Computed values

We ran r2SCAN+D3(BJ)-ATM on S substituting for Se (3-fold site) in a sheet of HfSe3 (1 in 48) and found that its ionization energy is 5.6 eV.